{"formula": "In2GaAlSb4", "sg": "Pm", "case": "+0.8% biaxial strain in the (100) plane", "xc": "PBEsol", "energy relative to the unstrained cell [meV/atom]": 0.843, "mean in-plane stress, positive in tension [GPa]": 0.519}
{"formula": "tetragonal calcium difluoride (CaF2)", "sg": "P42/mnm", "xc": "PET-MAD-S 1.6+D3(BJ) (machine-learned potential)", "energy relative to the fluorite structure [meV/atom]": 98.68}
{"formula": "trigonal VHfS4", "sg": "P-3m1", "xc": "r2SCAN+rVV10", "theoretical band gap [eV]": 0.00}
{"formula": "TiSeTe", "case": "2D sheet", "xc": "PBE", "electron affinity [eV]": 5.32}
{"formula": "orthorhombic ordered Sn0.5Ge0.5O2", "sg": "Cmmm", "xc": "HSE06", "theoretical band gap [eV]": 2.36}
{"formula": "L10 InMg", "case": "+1% biaxial strain in the (110) plane", "xc": "PW91", "theoretical band gap [eV]": 0.00}
{"formula": "elpasolite FeNaK2F6", "xc": "r2SCAN", "theoretical gap between filled and empty bands at the mesh's k-points, which can be wider than the band gap (0 if under 0.1 eV) [eV]": 2.80}
{"formula": "Nb2TiVO8", "sg": "Cm", "case": "-0.75% uniaxial strain along [001]", "xc": "CHGNet 0.3.0 (machine-learned potential)", "energy relative to the unstrained cell [meV/atom]": 0.213, "uniaxial stress, positive in tension [GPa]": -0.656}
{"formula": "monoclinic AlBP2", "sg": "C2/m", "xc": "PBEsol", "density of states within about 0.2 eV of the Fermi level [states/eV per atom]": 0.258}
{"formula": "monoclinic Pt5CoGe5", "sg": "P21/m", "xc": "PBE", "energy of formation [eV per atom]": -0.38}
{"formula": "cubic Ni2Mo3P", "sg": "Fd-3m", "xc": "PBE", "lattice constant a [Å]": 10.78}
{"formula": "GeSc2S2Te2", "case": "2D sheet, +1% biaxial strain in its plane", "xc": "PBEsol", "mean distance to the nearest neighbour [Å]": 2.652, "height between the outermost atoms [Å]": 9.799, "shortest distance from Te to its first shell of neighbours [Å]": 2.709, "longest distance from Te to its first shell of neighbours [Å]": 3.166}